Computed values

Q: What does r²SCAN+rVV10 give for a short-circuited WN(0001)/Hf0.5Zr0.5O2(001)/WN(0001) capacitor with a polar Pca2_1 film and N-terminated electrodes (8 cation planes thick, ordered alloy, NiAs-type WN strained to fit the film, abrupt single-domain model, polarization counted from cubic fluorite, planes counted from the interface that the polarization points away from) (remark: not checked against measurements; the electrode is strained by up to 7.2%; the relaxation didn't fully converge; an electrode reconstructed)?
A: The mean cation Bader charge in cation plane 1 is 2.64 e, the mean cation Bader charge in cation plane 2 is 2.66 e, the mean cation Bader charge in cation plane 3 is 2.66 e, the mean cation Bader charge in cation plane 4 is 2.66 e, the mean cation Bader charge in cation plane 5 is 2.67 e and the mean cation Bader charge in cation plane 6 is 2.67 e.

Q: What does DFT-r2SCAN give for an In atom (neighbours O at 2.10, 2.11, 2.16, 2.17 and 2.22 Å; nearest metal In at 3.15 Å; 2.14 Å from the defect) at an O vacancy (charge +2; the missing O was bonded to 4 In; nearest metals In at 2.1 Å, In at 2.5 Å, In at 2.6 Å, In at 2.7 Å and Zn at 3.6 Å) in amorphous In-Ga-Zn-O (In:Ga:Zn = 2:1:1) (remark: such values missed their lab check, which had only other elements; a learned potential made the glass)?
A: The quadrupole coupling C_Q of ¹¹⁵In is 219 MHz and the field-gradient asymmetry η is 0.86.